Calculations on the band of the bend of SiH bonded to two N and O (the lower in wavenumber of 2 such; one mode per cell) at the reacting site after the step O-SiMe3* + SiH(NMe2)3 → O-SiH(NMe2)2* + SiMe3(NMe2) (earlier: SiMe3(NMe2) binds at O-H and loses NMe2 as HNMe2) on α-cristobalite SiO2(101) with 4.9 single silanols per nm² (1.6 nm² cell) with GGA-PBEsol (remark: not checked against measurements; the product may have lower forms; rough, from few k-points) yield an infrared intensity (per cell, summed over both in-plane directions) of 24 km/mol.